Calculated properties

r2SCAN+rVV10 gives a single layer of SnS-type SnTe (with +2% strain applied along zigzag at constant armchair lattice parameter, initialized polar and then relaxed) (remark: not checked against measurements) a normal component of the 2D stress tensor along armchair (tension-positive convention) of 0.33 N/m and a zigzag component of the 2D stress (tension taken as positive) of 0.82 N/m.